Simulation summary

TM gives Vac_Al^0 (8-fold site) in RuNi4Al5 (space group P4/m, No. 83) (30-atom supercell) a density of states within about 0.4 eV of the Fermi level of 0.473 states/eV per atom.

DFT (PBEsol) predicts that Ni2Pt2TiSi3 (space group P2, No. 3) has a density of states within about 0.4 eV of the Fermi level of 0.550 states/eV per atom.

DFT-LDA gives Vac_As^0 (site 2 of 2) in Sc8GeAs5 (space group I-4, No. 82) (28-atom supercell) a density of states within about 0.4 eV of the Fermi level of 0.980 states/eV per atom.

DFT (r2SCAN) predicts that Rh_Ir (site 1 of 3) in Y2Ir4NiGa3 (space group C222, No. 21) (1 of 12 replaced) has a density of states within about 0.4 eV of the Fermi level of 0.617 states/eV per atom.